First-principles data

Ba4BiSe2 (I41/amd), neutral Bi_i, 28-atom cell, from the pure elements by BEEF-vdW (remark: doubtful: it includes the strain energy of another functional's geometry) → defect formation enthalpy ΔH_f -1.3 eV
TiTaMo2Co12 (P-6m2), neutral Ti-on-Mo antisite, 48-atom cell, from the pure elements by r2SCAN → defect formation enthalpy ΔH_f -0.9 eV
Au4FBr3 (Cmm2), neutral V_Au (next to 1 F), 32-atom cell, from the pure elements by rVV10 → defect formation enthalpy ΔH_f -0.1 eV
Ca5Y3S8 (R-3m), neutral Ca vacancy (site 2 of 3), 32-atom cell, from the pure elements by MACE-MPA-0 (machine-learned potential) → defect formation enthalpy ΔH_f 1.7 eV
EuSeO3Cl (Pnma), neutral V_O (2-fold site), 24-atom cell, from the pure elements by MACE-MPA-0 (machine-learned potential) → defect formation enthalpy ΔH_f 1.7 eV
AgCN4H4 (P-1), neutral V_H (site 4 of 4), 40-atom cell, from the pure elements by HSE06+D3(BJ) (remark: doubtful: it includes the strain energy of another functional's geometry) → defect formation enthalpy ΔH_f 2.0 eV
ordered Ag7Sn0.5Ge0.5 (Amm2), neutral V_Ag (site 5 of 7), 32-atom cell, from the pure elements by LDA (remark: doubtful: it includes the strain energy of another functional's geometry) → defect formation enthalpy ΔH_f 1.3 eV
ZnSiO3 (zinc metasilicate) (R32), neutral H_i, 40-atom cell, from the pure elements by PBEsol+D3(BJ) (remark: doubtful: it includes the strain energy of another functional's geometry) → defect formation enthalpy ΔH_f 3.2 eV
Ti4Pt3NiGe4 (Amm2), neutral Ge vacancy (next to 1 Ni, 3 Pt and 6 Ti), 24-atom cell, from the pure elements by r2SCAN → defect formation enthalpy ΔH_f 4.2 eV
RuCo2CuAl4 (R-3m), neutral V_Al (next to 4 Co, 3 Cu and 1 Ru), 32-atom cell, from the pure elements by PBEsol → defect formation enthalpy ΔH_f 2.8 eV
Sr6IrRh (Amm2), neutral V_Sr (site 4 of 4), 24-atom cell, from the pure elements by r2SCAN → defect formation enthalpy ΔH_f 1.3 eV
LaBiO3 (R-3), neutral Bi_La, 30-atom cell, from the pure elements by r2SCAN → defect formation enthalpy ΔH_f 6.3 eV
Ga3Al4P6Sb (R3m), neutral Sb_P (site 4 of 6), 42-atom cell, from the pure elements by HSE06 (remark: doubtful: it includes the strain energy of another functional's geometry) → defect formation enthalpy ΔH_f 0.9 eV
La2AlSi (Amm2), neutral V_La (next to 3 Al and 4 Si), 48-atom cell, from the pure elements by r2SCAN+SOC → defect formation enthalpy ΔH_f 3.0 eV
ScPd6Sb (P4/mmm), neutral Sb_Sc, 32-atom cell, from the pure elements by SevenNet-l3i5 (machine-learned potential) → defect formation enthalpy ΔH_f 1.9 eV
Sc2CuGa2 (C2/m), neutral Cu_Sc (10-fold site), 30-atom cell, from the pure elements by PBEsol → defect formation enthalpy ΔH_f 1.8 eV
Pd5BiAs (P4/mmm), neutral As_Bi, 28-atom cell, from the pure elements by PBEsol → defect formation enthalpy ΔH_f 0.3 eV
Ca2Ag3Ga4Al (P-4m2), neutral O_i, 30-atom cell, from the pure elements by vdW-DF-C09 (remark: doubtful: it includes the strain energy of another functional's geometry) → defect formation enthalpy ΔH_f -3.4 eV
Ba2Pt3AgSn4 (P-4m2), neutral Sn_Pt (5-fold site), 30-atom cell, from the pure elements by r2SCAN → defect formation enthalpy ΔH_f 1.3 eV
Cd5ZnSe6 (P1), neutral Se vacancy (site 5 of 6), 24-atom cell, from the pure elements by LDA → defect formation enthalpy ΔH_f 2.5 eV
AgSn2GeAs4 (I-42m), neutral V_Ag, 32-atom cell, from the pure elements by r2SCAN → defect formation enthalpy ΔH_f -0.2 eV
LaZrPd6 (P4/mmm), neutral Pd_Zr, 32-atom cell, from the pure elements by PET-OMat-S (machine-learned potential) → defect formation enthalpy ΔH_f 3.2 eV
Mn2NiGe (P4/mmm), neutral Mn_Ni, 32-atom cell, from the pure elements by PBEsol → defect formation enthalpy ΔH_f 0.3 eV
ordered Hf0.2Ti0.8S2 (P-3m1), neutral V_Ti (site 1 of 2), 45-atom cell, from the pure elements by r2SCAN+D3(BJ) → defect formation enthalpy ΔH_f 6.3 eV
Ti4Fe5Al (P4/mmm), neutral V_Fe (next to 6 Fe and 8 Ti), 40-atom cell, from the pure elements by TM (remark: doubtful: it includes the strain energy of another functional's geometry) → defect formation enthalpy ΔH_f 2.6 eV
La2NiCuSi4 (Amm2), neutral Cu_Si (site 1 of 4), 32-atom cell, from the pure elements by PBEsol → defect formation enthalpy ΔH_f 1.3 eV
CaAuZn2Ge (I4mm), neutral Ge-on-Au antisite, 25-atom cell, from the pure elements by PET-MAD-S 1.6 (machine-learned potential) → defect formation enthalpy ΔH_f 0.5 eV
Au (gold) (R-3m), neutral V_Au, 27-atom cell, from the pure elements by HISS (remark: doubtful: it includes the strain energy of another functional's geometry) → defect formation enthalpy ΔH_f 0.5 eV [experiment: Au (Fm-3m): vacancy formation energy 0.98 eV (extrapolated to zero specimen radius, quenching)]
ordered YGa1.5Al1.5 (Pmmm), neutral V_Y, 32-atom cell, from the pure elements by PBEsol → defect formation enthalpy ΔH_f 2.8 eV
Nb5W2 (I4/mmm), neutral V_Nb (site 2 of 3), 35-atom cell, W-rich by PET-OMAD-S (machine-learned potential) → defect formation enthalpy ΔH_f 3.5 eV
In4Ga3AlSe8 (P-42m), neutral V_Se (next to 2 Ga), 32-atom cell, from the pure elements by HSE06 (remark: doubtful: it includes the strain energy of another functional's geometry) → defect formation enthalpy ΔH_f 2.2 eV
InGa6AsSb6 (P1), neutral As_i, 42-atom cell, from the pure elements by r2SCAN → defect formation enthalpy ΔH_f 2.0 eV